Meep, on r²SCAN predicts that Pu₂AlSi₂ (plutonium aluminum silicide) (P4/mbm) has a wire-grid extinction ratio at 248 nm of 30.1 dB and a wire-grid transmittance at 248 nm of 47 %.
Meep, on r²SCAN predicts that intermetallic ScHfSn (P4/nmm) has a wire-grid extinction ratio at 248 nm of 32.8 dB and a wire-grid transmittance at 248 nm of 44 %.
Meep, on r²SCAN+rVV10 predicts that TiNb₂C₃ (titanium niobium carbide) (P3̄m1) has a wire-grid extinction ratio at 248 nm of 34.8 dB and a wire-grid transmittance at 248 nm of 45 %.
Meep, on r²SCAN+rVV10 with the gap of HSE06 predicts that Ba₂PdO₃ (barium palladium oxide) (Immm) has a wire-grid extinction ratio at 248 nm of 11.7 dB and a wire-grid transmittance at 248 nm of 66 %.
Meep, on r²SCAN gives intermetallic LaPtCd (Cmcm) a wire-grid extinction ratio at 248 nm of 22.5 dB and a wire-grid transmittance at 248 nm of 45 %.
Meep, on r²SCAN predicts that NaAu₃O₄ (sodium gold oxide) (Pm3̄n) has a wire-grid extinction ratio at 248 nm of 24.4 dB and a wire-grid transmittance at 248 nm of 44 %.
Meep, on r²SCAN gives Er₃AsS₂ (Immm) a wire-grid extinction ratio at 248 nm of 29.2 dB and a wire-grid transmittance at 248 nm of 46 %.
Meep, on r²SCAN with the gap of HSE06 gives CuCrSnS₄ (copper chromium tin sulfide) (P4₁22) (gap: HSE06, wavelength: 248, period: 100, width: 30, height: 150) a wire-grid extinction ratio at 248 nm of 31.1 dB and a wire-grid transmittance at 248 nm of 46 %.
Meep, on r²SCAN predicts that intermetallic CsAu₄Bi₄ (P4₂/nmc) has a wire-grid extinction ratio at 248 nm of 18.1 dB and a wire-grid transmittance at 248 nm of 43 %.
Meep, on r²SCAN gives TiV₆Ge (titanium vanadium germanide) (Pm3̄) a wire-grid extinction ratio at 248 nm of 29.6 dB and a wire-grid transmittance at 248 nm of 52 %.
Meep, on r²SCAN with the gap of HSE06 gives MnVO₄ (manganese vanadium oxide) (Imma) a wire-grid extinction ratio at 248 nm of 26.3 dB and a wire-grid transmittance at 248 nm of 46 %.
Meep, on r²SCAN+rVV10 predicts that ullmannite-type PdSbTe has a wire-grid extinction ratio at 248 nm of 20.0 dB and a wire-grid transmittance at 248 nm of 44 %.
Meep, on r²SCAN+rVV10 predicts that Zr₂CAs (P6₃/mmc) has a wire-grid extinction ratio at 248 nm of 31.7 dB and a wire-grid transmittance at 248 nm of 44 %.
Meep, on r²SCAN+rVV10 gives Sc₅GeTe₄ (I4/m) a wire-grid extinction ratio at 248 nm of 31.7 dB and a wire-grid transmittance at 248 nm of 44 %.
Meep, on r²SCAN gives Th2Pd2In (P4/mbm) a wire-grid extinction ratio at 248 nm of 31.2 dB and a wire-grid transmittance at 248 nm of 45 %.
Meep, on r²SCAN with the gap of HSE06 predicts that Bi₂MgSnO₆ (bismuth magnesium tin oxide) (R3) has a wire-grid extinction ratio at 248 nm of 20.6 dB and a wire-grid transmittance at 248 nm of 48 %.
Meep, on r²SCAN predicts that HfNb₂C₂ (hafnium niobium carbide) (R3̄m) has a wire-grid extinction ratio at 248 nm of 34.9 dB and a wire-grid transmittance at 248 nm of 45 %.
Meep, on r²SCAN with the gap of HSE06 predicts that NiV2O6 (P-1) has a wire-grid extinction ratio at 248 nm of 30.4 dB and a wire-grid transmittance at 248 nm of 45 %.
Meep, on r²SCAN with the gap of HSE06 gives Ruddlesden-Popper Ca₂MnO₄ (I4₁/acd) a wire-grid extinction ratio at 248 nm of 30.0 dB and a wire-grid transmittance at 248 nm of 46 %.
Meep, on r²SCAN gives Ta6C3N (R3) a wire-grid extinction ratio at 248 nm of 34.0 dB and a wire-grid transmittance at 248 nm of 44 %.
Meep, on r²SCAN+U with the gap of HSE06 predicts that NiIn₂GeO₆ (P2₁/c) has a wire-grid extinction ratio at 248 nm of 6.7 dB and a wire-grid transmittance at 248 nm of 78 %.
Meep, on r²SCAN+rVV10 gives PbSi₃Te₄ (R3m) (gap: own, wavelength: 248, period: 100, width: 30, height: 150) a wire-grid extinction ratio at 248 nm of 23.0 dB and a wire-grid transmittance at 248 nm of 47 %.
Meep, on r²SCAN predicts that YPd₂Si₂ (yttrium palladium silicide) (I4/mmm) has a wire-grid extinction ratio at 248 nm of 27.4 dB and a wire-grid transmittance at 248 nm of 44 %.
Meep, on r²SCAN gives Y3HfN4 (Cmmm) a wire-grid extinction ratio at 248 nm of 18.8 dB and a wire-grid transmittance at 248 nm of 54 %.
Meep, on r²SCAN predicts that Ra₈Bi₁₀O₂₇ (radium bismuth oxide) (R3̄) has a wire-grid extinction ratio at 248 nm of 16.3 dB and a wire-grid transmittance at 248 nm of 51 %.
Meep, on r²SCAN+U with the gap of HSE06 predicts that MgNi2W3O12 (P2/c) has a wire-grid extinction ratio at 248 nm of 16.0 dB and a wire-grid transmittance at 248 nm of 52 %.
Meep, on r²SCAN with the gap of HSE06 gives La6IrO12 (R-3) a wire-grid extinction ratio at 248 nm of 1.0 dB and a wire-grid transmittance at 248 nm of 96 %.
Meep, on r²SCAN+U with the gap of HSE06 gives spinel ZnFe2O4 (Fd-3m) a wire-grid extinction ratio at 248 nm of 18.7 dB and a wire-grid transmittance at 248 nm of 55 %.
Meep, on r²SCAN predicts that intermetallic ThPtAg (Cmcm) has a wire-grid extinction ratio at 248 nm of 27.9 dB and a wire-grid transmittance at 248 nm of 45 %.
Meep, on r²SCAN+rVV10 predicts that Nb₃AsTe₃ (P6₃/m) has a wire-grid extinction ratio at 248 nm of 34.9 dB and a wire-grid transmittance at 248 nm of 44 %.
Meep, on r²SCAN gives Sc₅Zr₄N₁₀ (scandium zirconium nitride) (C2/m) a wire-grid extinction ratio at 248 nm of 30.6 dB and a wire-grid transmittance at 248 nm of 46 %.
Meep, on r²SCAN with the gap of VASP's r²SCAN predicts that LuCu₂O₄ (lutetium copper oxide) (I4₁/a) (gap: own, wavelength: 248, period: 100, width: 30, height: 150) has a wire-grid extinction ratio at 248 nm of 9.5 dB and a wire-grid transmittance at 248 nm of 58 %.